formula & symmetry & system & method & remark & result \\
\hline
hydroxylated monoclinic HfO2(-111), with 2.3 terminal OH and 2.3 bridging OH per nm² & - & F atom (bonded to Hf of the surface; accepting an H bond from O) of reacted HF (split into F (on Hf) and H (on O)), coverage 0.76 per nm² & r2SCAN+rVV10 & other products may be lower & fluorine–hafnium bond distance to the surface 2.02 Å; d(H···A) of the H-bond accepted from O 1.74 Å; height h above the top non-H atom of the adsorbate-free slab 0.0 Å \\
one Pt atom on free-standing pristine graphene, at 2% biaxial tension & - & - & RPBE on r2SCAN+rVV10 geometries & the same calculation in r2SCAN+rVV10 missed its lab check & binding energy at the most stable site, relative to the free atom (positive = bound) 1.18 eV; energy at the top of the pass-through barrier, relative to the atom far from the sheet 7.55 eV \\
Ia-3 In$_{2}$O$_{3}$ containing 1.9×10²¹ Nb atoms/cm³ in place of 6.25% of the In atoms & - & periodic array of neutral dopants, site beside 6 O, at the undoped r2SCAN lattice, site symmetry 2, no spin-orbit coupling & LAK on r2SCAN geometries & not checked against measurements; another form is close in energy, and other methods may prefer it & Fermi level position above the CBM (pristine host, same electron density, compensating jellium) 1.660 eV \\
B-Nb2O5 & C2/c & interstitial C & DFT (r2SCAN) & - & QTAIM charge of the C atom with the defect in the +4 charge state 2.39 e; QTAIM charge of the C atom with the defect in the 0 charge state 0.39 e \\
reaction Mo(Cp)* + H* → Mo* + CpH* on Mo/Si-terminated tetragonal MoSi2(110) & - & - & rev-vdW-DF2 & this method missed its lab check; the saddle has no imaginary mode on a rigid slab; the saddle is only one stage's, and another may be higher; DFT didn't follow the whole path & E$_{a}$ relative to separately adsorbed reactants 2.17 eV \\
a-SiC:H with 42 at.% H (modeled as Si$_{40}$C$_{44}$H$_{60}$) & - & reaction Si-Si + NH3 → Si-NH2 + H-Si of one molecule with one Si-Si bond, at one 2.47 Å bond picked for a low transition state, with the attacked Si bonded to 3 C and 1 Si, and the leaving Si to 3 C and 1 Si at angles of 101°, 110° and 119° to the bond & r2SCAN+rVV10 & barely checked against measurements; the glass is a bond-switching model; probably about 0.2 eV too low, to judge by coupled cluster on molecules & transition state energy E$_{TS}$ (referenced to the free gas and pristine glass) 1.53 eV; barrier height from the molecule's lowest-energy configuration adjacent to the bond 0.80 eV \\
gaseous RuF(NH2) & - & name: amidofluororuthenium & binary-encounter-Bethe (BEB) theory on Hartree-Fock orbitals with an ωB97M-V threshold & not checked against measurements; its ionization threshold is unsure; Hartree-Fock's electronic state may differ from DFT's & electron-impact TICS at 10 eV 0.0728 Å²; electron-impact TICS at 12 eV 0.375 Å²; electron-impact TICS at 15 eV 1.01 Å²; electron-impact TICS at 20 eV 2.62 Å²; electron-impact TICS at 30 eV 5.10 Å²; electron-impact TICS at 50 eV 7.34 Å² \\
orthorhombic TiSi$_{2}$ & #63 & H at a vacancy trap on the Ti sublattice, H next to 2 Si and 2 Ti & DFT (r2SCAN) & - & partial charge on hydrogen from Bader analysis -0.53 e; QTAIM atomic basin volume of H 5.0 Å³ \\
the reaction SiHOC(CH3)(CHC(CH3)(O))* → acac* + SiH* on Si-terminated CoSi2(111) & - & acac: acetylacetonate & rev-vdW-DF2 & not checked against measurements & energy of reaction with all species adsorbed separately 0.43 eV \\
Ta(NtBu)(NMe2)3 adsorbed on bare Cu(111) & - & coverage 0.67 per nm², intact & vdW-DF2 & the same calculation in r2SCAN+rVV10 missed its lab check & adsorption energy E$_{ads}$ (negative = exothermic) -0.51 eV \\
wurtzite ZnO & P63mc & Nb on Zn's site, charge +3 & DFT-PBEsol & - & on-site force constant of Nb along the softest direction 36.4 eV/Å²; middle eigenvalue of the on-site force-constant matrix of Nb 41.5 eV/Å²; on-site IFC of Nb (stiffest axis) 41.5 eV/Å² \\
the reaction Cu(Cp)* → Cu(cyclo[CCHCHCHCH])* + H* on Al-terminated θ-CuAl2(001) & - & - & RPBE//rev-vdW-DF2 & this method puts whole depositions too far uphill & energy of reaction with all species adsorbed separately 0.50 eV \\